Calculated properties

Crystal, Symmetry, Theory, Result
NbVCl4, No. 13, r2SCAN+U+rVV10, heat of formation -1.3 eV per atom
Cs2MgTi5O12, No. 5, r2SCAN+rVV10, rigidity modulus 37 GPa; Young's modulus 97 GPa